Computed values

[r²SCAN+rVV10] AlMe2(OiPr) adsorbed on AlN(0001), with NH2 on three in four of the top Al atoms and NH3 on the rest, not dissociated, surface concentration 1.00E14 cm-2 (remark: the slab has an unscreened polarization field): net Bader charge on the adsorbate = 0.02 e, vacuum level shift on adsorption = 0.74 eV
[rev-vdW-DF2] NbCp(CO)4 adsorbed on Si-terminated NbSi2(10-12) precovered with 15.6 Nb per nm², 2.05 nm² cell (remark: the surface itself rearranges; it may split as it lands): net Bader charge on the adsorbate = -4.70 e, work function change on adsorption = -0.07 eV, highest harmonic wavenumber of the adsorbate = 3159 cm-1
[rev-vdW-DF2] cyclo[SiSiSi]* on Mo(321) (remark: an adsorbate's atoms are at most weakly bonded to each other): net Bader charge on the adsorbate = -0.73 e, work function change on adsorption (one adsorbate per 1.11 nm²) = 0.25 eV, highest harmonic wavenumber of the adsorbate = 427 cm-1
[r²SCAN+rVV10] ZrCl4 adsorbed on bare monoclinic HfO2(001), coverage 0.95 per nm², intact (remark: partly dissociated, with a bond stretched by over 18%; the surface is metastable, as it has a lower form; a bond of the surface opens): net Bader charge on the adsorbate = -0.15 e, vacuum level shift on adsorption = 0.77 eV
[rev-vdW-DF2] Ta(NH2)Cl4 adsorbed on N-terminated ε-TaN(10-11) (remark: a bond is so stretched that an adsorbate may be little more than its pieces; some starts fell apart, so it may be short-lived): net Bader charge on the adsorbate = -0.94 e, work function change on adsorption (one adsorbate per 1.12 nm²) = 0.78 eV, highest harmonic wavenumber of the adsorbate = 3390 cm-1
[r²SCAN+rVV10] bis(1-dimethylamino-2-propoxo)copper adsorbed on α-cristobalite SiO2(101) with 4.9 single silanols per nm², not dissociated, surface concentration 0.61E14 cm-2: net Bader charge on the adsorbate = 0.17 e, vacuum level shift on adsorption = -1.28 eV, magnitude of the adsorbate's Hirshfeld spin moment = 0.94 μB
[r²SCAN+rVV10] CO2(ads) on clean Cu(111), not dissociated, surface concentration 1.14E14 cm-2: net Bader charge on the adsorbate = -0.05 e, work function change on adsorption = -0.13 eV
[rev-vdW-DF2] cyclo[CH2CH2CH2CH2CH]* on Si-terminated IrSi(011) (lattice axes b < a < c): net Bader charge on the adsorbate = -0.60 e, work function change on adsorption (one adsorbate per 1.57 nm²) = -0.25 eV, highest harmonic wavenumber of the adsorbate = 2986 cm-1
[rev-vdW-DF2] Ti(CH3CH(CH3)O)3(CH3C(CH3)O) adsorbed on Si-terminated C54-TiSi2(111): net Bader charge on the adsorbate = -1.37 e, work function change on adsorption (one adsorbate per 1.82 nm²) = -0.80 eV, highest harmonic wavenumber of the adsorbate = 3049 cm-1
[r²SCAN+rVV10] PH2(tBu) adsorbed on hydroxylated α-Al2O3(0001), with 15.3 bridging OH per nm², not dissociated, surface concentration 0.73E14 cm-2: net Bader charge on the adsorbate = 0.03 e, vacuum level shift on adsorption = -0.20 eV
[rev-vdW-DF2] AlH(EtCp) adsorbed on Al/Ni-terminated NiAl(110) (remark: some starts fell apart, so it may be short-lived): net Bader charge on the adsorbate = 0.19 e, work function change on adsorption (one adsorbate per 0.94 nm²) = -0.77 eV, highest harmonic wavenumber of the adsorbate = 3149 cm-1
[r²SCAN+rVV10] NiCp2 adsorbed on Si(100)-(2×1), with one H on each dimer atom, not dissociated, surface concentration 0.85E14 cm-2 (remark: at best metastable, as a reacted form is lower in r2SCAN+rVV10): net Bader charge on the adsorbate = 0.00 e, vacuum level shift on adsorption = -0.19 eV, magnitude of the adsorbate's Hirshfeld spin moment = 1.97 μB
[rev-vdW-DF2] adsorbed Al atom on Ir(111): net Bader charge on the adsorbate = 1.35 e, work function change on adsorption (one adsorbate per 1.03 nm²) = -0.57 eV, highest harmonic wavenumber of the adsorbate = 314 cm-1
[r²SCAN+rVV10] SiH2I2 adsorbed on 4H-SiC(0001), with one OH on each top Si atom, coverage 1.02 per nm², intact (remark: an idealized termination): net Bader charge on the adsorbate = 0.04 e, vacuum level shift on adsorption = -0.04 eV
[r²SCAN+rVV10] atomic N adsorbed on Ge(100)-(2×1), with one Cl on each dimer atom, coverage 0.78 per nm² (remark: distant slab atoms move, so it may depend on the cell's size; a bond of the surface opens): net Bader charge on the adsorbate = -1.50 e, vacuum level shift on adsorption = -0.05 eV, magnitude of the adsorbate's Hirshfeld spin moment = 0.08 μB
[rev-vdW-DF2] H2 adsorbed on the Ru(0001) surface precovered with 5.9 × 10^14 C2H5/cm², A = 1.02 nm² (remark: a stray imaginary mode, so a lower structure may lie near; an adsorbed state may be short-lived): net Bader charge on the adsorbate = 0.00 e, work function change on adsorption = 0.00 eV, highest harmonic wavenumber of the adsorbate = 4277 cm-1